Calculated properties

gaseous VO(OH)3, name: trihydroxooxovanadium / binary-encounter-Bethe (BEB) theory on Hartree-Fock orbitals with an ωB97M-V threshold (remark: not checked against measurements; Hartree-Fock's electronic state may differ from DFT's) / electron-impact ionization rate coefficient (Maxwellian electrons, kT = 2 eV): 5.5e-17 m³/s / electron-impact ionization rate coefficient (Maxwellian electrons, kT = 3 eV): 6.9e-16 m³/s / electron-impact ionization rate coefficient (Maxwellian electrons, kT = 5 eV): 6.5e-15 m³/s / electron-impact ionization rate coefficient (Maxwellian electrons, kT = 10 eV): 4.5e-14 m³/s
copper adatom on the aluminum-terminated (110) face of CuAl in the C2/m structure, ideal bulk cut, most stable termination, unit cell with β = 125° / r²SCAN (remark: not checked against measurements; its lowest form is Cu on Al's site plus Al adatom; a lower path may exist; this ideal face wouldn't be stable in equilibrium) / Vineyard attempt frequency (across [1-10]): 4.5 THz / magnitude of the saddle's imaginary frequency (across [1-10]): 1.5 THz
pristine W(110), reaction HfCp2Me2 → Hf(C5H5)2Me* + Me* (HfCp2Me2 = bis(cyclopentadienyl)dimethylhafnium) at a full inhibitor layer of butylphosphonic acid (bound by BuPO3H2 → PC4H10O3* + ½ H2; 5.4 per nm²), less one molecule per cell,, lateral cell area 1.48 nm², under 10 Pa of gas / transition-state theory on optB88-vdW//r2SCAN+rVV10 (remark: not checked against measurements; from a constrained structure, not a true saddle; its electronic state is in doubt; the inhibitors move aside, over an unknown barrier; the reference layer relaxed to a lower form; with estimated vibrations) / log10 of the rate constant of the reaction from the adsorbed state in s⁻¹ (250 °C): -47.1
reaction Rh(MeCp)(chd)* → Rh(cyclo[CH2CHCHCHCHCH])(MeCp)* + H* on Rh(211), chd: 1,3-cyclohexadiene / harmonic transition-state theory on r2SCAN+rVV10//rev-vdW-DF2 (remark: the same calculation in rev-vdW-DF2 missed its lab check on barriers; DFT didn't follow the whole path; the slab's lower magnetic state isn't used) / log10 of the forward rate constant in s⁻¹ (200 °C): 11.9 / log10 of the forward rate constant in s⁻¹ (300 °C): 12.1 / log10 of the forward rate constant in s⁻¹ (400 °C): 12.2 / log10 of the reaction probability per collision from the gas (300 °C): 0.0
free-standing wurtzite (P6_3mc) GaN(11-20) slab with 10 cation layers, ε_xx = ε_yy = +2%, clean slab / r2SCAN+rVV10 (remark: not checked against measurements) / mean cation Bader charge in cation layer 1 (counted from the surface, mean of both faces): 1.52 e / mean cation Bader charge in cation layer 2 (counted from the surface, mean of both faces): 1.62 e / mean cation Bader charge in cation layer 3 (counted from the surface, mean of both faces): 1.60 e / mean cation Bader charge in cation layer 4 (counted from the surface, mean of both faces): 1.61 e / mean cation Bader charge in cation layer 5 (counted from the surface, mean of both faces): 1.61 e
amorphous InGaZnO4 quenched at 270 K/ps, Ga atom (bonded to 4 O; to 5 O without the defect; 2.42 Å from the defect) at an O vacancy (charge 0; the missing O was bonded to 2 In and 1 Ga; nearest metals In at 1.7 Å, In at 1.8 Å, Ga at 2.4 Å, Ga at 3.5 Å and In at 3.7 Å) / r²SCAN (remark: not checked against measurements; a learned potential made the glass; includes a lasting rearrangement of the glass; with the core hole its sign may differ) / initial-state Ga 1s binding-energy shift (relative to its element's mean in the defect-free film): 0.61 eV / initial-state Ga 1s binding-energy shift (relative to the same atom without the defect): 0.90 eV
gaseous Zr(NHMe)(OMe)3, name: trimethoxo(methylamido)zirconium / r2SCAN-D4//ωB97X-D3(BJ) (remark: not checked against measurements; the ion is at best metastable) / adiabatic electron affinity: -0.29 eV / anion vertical detachment energy: 0.63 eV
β-ZrF4(100), reaction Zr* + 4 F* + 4 Si(CH3)3(OCH3)(g) → Zr vacancy + Zr(OCH3)4(g) + 4 SiF(CH3)3(g) at a top Zr atom (originally bonded to 6 F), 1.54 nm² cell / rev-vdW-DF2//r2SCAN+rVV10 (remark: r2SCAN+rVV10 missed its lab check on which materials etch) / overall reaction energy per atom removed: 2.37 eV
bixbyite In2O3 [Ia-3], indium vacancy, charge +2, spin 3/2, on the In site with 6 O at a mean 2.19 Å, about C2 symmetry, nucleus: O with 1 O at 1.31 Å and 1 In at 2.47 Å, 3.51 Å from the atom with the most spin, mean of 2 alike / DD-PBE0 on HSE06 geometries (remark: a lower, rearranged state exists; the state is in doubt; the ground state is unsure) / isotropic ¹⁷O hyperfine coupling a: -15.2 MHz / axial ¹⁷O hyperfine coupling b (A∥ = a + 2b): -27.9 MHz / net spin on the atom (in its Voronoi cell): 0.479 electrons
bare CoSi2(111), ending in a Si-Co-Si trilayer, O atom (bonded to 2 H, and to Si of the surface) of intact adsorbed H2O, coverage 0.91 per nm² / RPBE ΔSCF on r2SCAN+rVV10 geometries (remark: not checked against measurements) / core-level O 1s binding-energy shift (relative to O bonded to 2 H in gaseous H2O, after adding the adsorbate-free surface's work function): -0.82 eV
the reaction RuH* → Ru* + H* on Ru/Si-terminated CsCl-type RuSi(110) / rev-vdW-DF2 / Ru-H distance in the transition state (breaking bond): 2.03 Å / magnitude of the transition state's imaginary frequency (rigid slab): 105 cm-1 / net Bader charge on the adsorbate in the transition state: -0.77 e / zero-point correction to the forward barrier: -0.08 eV
SrTiO3 (perovskite, 8 f.u. cell, 1 Sn in place of Ti), stress-free, space group R3, pseudocubic axes a ≤ b ≤ c / PBEsol on r2SCAN+rVV10 geometries (remark: this method missed its lab check) / optical permittivity along a: 5.80 / optical permittivity along b: 5.80 / optical permittivity along c: 5.80
organosilicate glass (SiCOH) with CH3/Si = 1/3 (Si30C10O55H30 model), one Ne atom, at the diffusion-path bottleneck for a single cell, surrounding ring of 9 Si and 9 O, nearest atom of the undisturbed glass 2.15 Å from the centre, closest gas–glass pair Ne–H at 2.27 Å / r2SCAN+rVV10 (remark: not checked against measurements; the glass is a bond-switching model) / barrier to permeation (highest point of the easiest path through the glass, relative to the free gas): 0.03 eV / barrier to diffusion (highest point of the easiest path through the glass, relative to the lowest site): 0.16 eV / zero-point correction to the barrier to permeation: 0.02 eV
gaseous AsN, name: arsenic mononitride / r2SCAN-D4//ωB97X-D3(BJ) / adiabatic ionization energy: 11.28 eV
In at the Cu(111)/β-Si3N4(0001) coincidence interface, on the most loosely packed Cu site, 0.50 nm²/solute, 9:1 matched surface cells, rotated 0°, Si3N4 strained by -0.3%/-0.3% / r²SCAN (remark: not checked against measurements; an idealized interface, with no sites tried inside the Si3N4) / segregation energy from a substitutional site in bulk Cu (negative if bound): -0.41 eV
pristine Cu(111), HfCl4 adsorbed on a full inhibitor layer of acetylacetone (enol) (bound by Hacac → C5H7O2* + ½ H2; 2.7 per nm²), less one molecule per cell,, simulation cell cross-section 1.48 nm² / r2SCAN+rVV10 (remark: its electronic state is in doubt; the inhibitors move aside, over an unknown barrier) / shortest distance from the molecule's Cl to the surface's Cu: 2.37 Å / shortest distance from the molecule's Hf to an inhibitor's O: 2.08 Å / height of the precursor's Hf above the undisturbed layer's top heavy atom: -0.8 Å / net Bader charge of the adsorbed molecule: -0.12 e